[r2SCAN] In3Al3P5N (space group P3m1): density ρ = 3.874 g/cm³, average nearest-neighbour interatomic distance = 2.311 Å, lattice parameter a = 3.916 Å, c lattice constant = 19.18 Å, average distance from the N site to its 4 nearest neighbors = 2.221 Å
[LDA] In2S3 (space group R-3c), +4.5% shear strain between [0001] and [1-100]: lowest q = 0 optical phonon frequency ν_opt (minus sign if imaginary) = 62.22 cm⁻¹
[r2SCAN] MgScPdSn (space group F-43m): lattice parameter a = 6.763 Å, density ρ = 6.320 g/cm³, average nearest-neighbour interatomic distance = 2.929 Å
[PBEsol] rhombohedral LiIrBiAsO₆ (space group No. 146): conduction-band effective mass = 1.05 mₑ
[WC] cubic AgLa (space group No. 221): electronic DOS in a window of about ±0.2 eV centered on the Fermi energy = 1.077 states/eV per atom, mean magnitude of the group velocity on the Fermi surface = 4.611 10⁵ m/s
[PBEsol] tetragonal Sr₂SbH (space group No. 129) (remark: without LO-TO splitting): maximum zone-center phonon frequency (no LO-TO splitting) = 913 cm⁻¹
[HSE06] tetragonal ordered Hg₀.₆Zn₀.₄Te (space group No. 119): computed band-gap energy = 0.7 eV
[HSE06+D3] orthorhombic SnCl₃Br (space group No. 31), under 3 GPa: lowest q = 0 optical phonon frequency ν_opt (minus sign if imaginary) = 40.69 cm⁻¹
[PET-OMat-S (machine-learned potential)] tetragonal Zn₃SSe₂ (space group No. 119): average volume per atom = 22 Å³ per atom
[HSE06] TaRh2Cu (space group Pmmm): lowest q = 0 optical phonon frequency ν_opt (minus sign if imaginary) = 114.2 cm⁻¹
[PBEsol] rhombohedral Cs₂AuCl (space group No. 166): static ε_r = 6
[r2SCAN+rVV10] AgPdO2 (space group Pmmm): computed band-gap energy = 0.0 eV
[PBEsol] orthorhombic TiRu₂AgAl₂ (space group No. 65): average volume per atom = 14 Å³ per atom
[r2SCAN+rVV10] monoclinic ordered Ga₀.₅Al₀.₅BN₂ (space group No. 6): computed smallest valence-to-conduction band gap at the same k-point = 4.509 eV
[PBEsol] orthorhombic AlYGaSn (space group No. 47): lowest q = 0 optical phonon frequency ν_opt (minus sign if imaginary) = 42.80 cm⁻¹
[DD-RSH-CAM] hexagonal YTeH (space group No. 187), -2.4% axial strain in the [0001] direction: computed smallest valence-to-conduction band gap at the same k-point = 2.094 eV